{"formula": "Ta5VCr2", "sg": "I4/mmm", "xc": "r2SCAN-L", "N(E) within ~0.2 eV of EF [states/eV per atom]": 1.356}
{"formula": "RhTi2", "sg": "No. 139", "case": "P = 2.5 GPa", "xc": "PBEsol", "N(E) within ~0.2 eV of EF [states/eV per atom]": 0.461, "mean magnitude of the group velocity on the Fermi surface [10⁵ m/s]": 4.238}
{"formula": "FeNi6Rh", "sg": "No. 69", "xc": "PBEsol", "N(E) within ~0.2 eV of EF [states/eV per atom]": 1.297, "spin polarisation near the Fermi level [%]": -56.41, "maximum site-projected spin moment [μ_B]": 2.804}
{"formula": "MgRhCuZn", "sg": "Pmmm", "xc": "optPBE-vdW", "N(E) within ~0.2 eV of EF [states/eV per atom]": 0.281, "mean magnitude of the group velocity on the Fermi surface [10⁵ m/s]": 6.481}
{"formula": "Ni2TaZn3", "sg": "No. 123", "xc": "r2SCAN+rVV10", "N(E) within ~0.2 eV of EF [states/eV per atom]": 0.475}
{"formula": "Ni2B", "sg": "I4/mcm", "case": "+1% uniaxial strain along [001], other dimensions held", "xc": "LDA (VWN)", "N(E) within ~0.2 eV of EF [states/eV per atom]": 0.607}
{"formula": "C2Pd2Pt", "sg": "No. 5", "xc": "PBEsol", "N(E) within ~0.2 eV of EF [states/eV per atom]": 0.445}
{"formula": "CV2", "sg": "P-3m1", "case": "+2.4% uniaxial strain along [0001]", "xc": "HSE06", "N(E) within ~0.2 eV of EF [states/eV per atom]": 0.286, "mean magnitude of the group velocity on the Fermi surface [10⁵ m/s]": 2.619, "strain energy per atom [meV/atom]": 8.501, "tension-positive uniaxial stress [GPa]": 10.02}